Calculated properties

hybrid DFT (HSE06) run on h-BN in P63/mmc, C on N's site next to Mg on B's site, at the measured lattice, charge +1, spin 1/2, about Cs symmetry, nucleus: B with 3 N at 1.44 to 1.45 Å, 1.44 Å from the atom with the most spin, mean of 2 alike (remark: in a test radical the isotropic part was over 25% off the all-electron value) finished: principal ¹¹B hyperfine coupling constant of smallest magnitude = -1.91 MHz, principal ¹¹B hyperfine coupling constant with the second-largest absolute value = -10.9 MHz, principal ¹¹B hyperfine coupling constant with the largest absolute value = -14.0 MHz, core contribution to A_iso(¹¹B) = 0.17 MHz